First-principles data

We ran r²SCAN on triclinic RbInMo8O16 (P-1) and found that its total magnetic moment per atom is 0.00 μB/atom. We ran r²SCAN on BaPd3O4 (Pm-3n) and found that its total magnetic moment per atom is 0.00 μB/atom.